formula; symmetry; system; theory; remark; result
Ag1 In3 Sb2 Te2; P-4m2; +1% biaxial strain in the (001) plane; GAM; -; calculated Eg 0.0 eV
ilmenite-type zinc metatitanate; R-3; -; r²SCAN; -; mean atomic volume 10 Å3/atom
LiZrAsO5; C2/c; -; GGA-PBEsol; -; average electron effective mass 0.64 m_e
N4 Ti1 W2 Zr1; P3m1; -; HSEsol; -; calculated Eg 0.0 eV
B2NP; P-4m2; +2.4% biaxial strain in the (001) plane; rev-vdW-DF2; -; mh* (harmonic average over directions) 0.311 m_e
As1 Ca4 Cl1 S1 Se1; I-4m2; -1% uniaxial strain along [100]; r²SCAN; -; mean atomic volume 25 Å3/atom
C1 In1 La2 Ni1; P4/mmm; -; HSE; -; calculated Eg 0.0 eV
Ba2S3; P-1; -; DD-RSH-CAM; -; calculated Eg 3.1 eV
Ge13C; I-4m2; -; GFN1-xTB (tight binding); -; mean atomic volume 22 Å3/atom
In2 Ni1 Pd1; P4/mmm; -; HSE; -; lowest zone-center optical phonon frequency (negative if imaginary) 60.37 cm-1
β-niobium subnitride; P-31m; -; HSE; without LO-TO splitting; highest-frequency Γ mode without LO–TO splitting 602 cm-1
B1 In4 Sb5; Imm2; -; r²SCAN; -; mean atomic volume 31 Å3/atom
P2 Pd2 Sr1; P4/mmm; -; HSE03+SOC; -; density of states within about 0.2 eV of the Fermi energy 0.280 states/eV per atom
WGeSi; P-62m; -; GGA-PBEsol; -; lowest zone-center optical phonon frequency (negative if imaginary) 59.68 cm-1
C1 In1 Sc1 Ti2; P4/mmm; -; optB88-vdW; without LO-TO splitting; highest-frequency Γ mode without LO–TO splitting 597 cm-1
Li1 P1 Ru1 Zr1; F-43m; -; vdW-DF-cx; -; mean atomic volume 14 Å3/atom
Ac1 Rb2 S2 Te2 Y1; P2/m; -; HSE; -; calculated Eg 2.7 eV
Ge1 Mo4 Sn3; P-6m2; -; r2SCAN+rVV10; -; mean atomic volume 18 Å3/atom
hexagonal diamond elemental silicon; -; +0.75% biaxial strain in the (0001) plane; r²SCAN; -; "strain energy per atom 1.685 meV/atom; average of the two in-plane principal stresses (tension taken as positive) 1.770 GPa"
Au3 Pd1 Pt8; C2/m; -; r²SCAN; -; K0 227 GPa
PdTeSe; P21/c; -0.8% uniaxial strain along [010]; HSE; -; calculated Eg 0.0 eV
As2 Ba1 Cd1 Sr1; Cmc2₁; -3% biaxial strain in the (001) plane; HSEsol; -; lowest zone-center optical phonon frequency (negative if imaginary) 63.85 cm-1
I3 In2 Na1; Immm; -; r²SCAN; -; mean atomic volume 40 Å3/atom
Mg1 Se2 Sn1; P-3m1; -; DFT-LDA; doubtful: the gap is so narrow that the bands may be crossed or inverted; calculated direct band gap 0.269 eV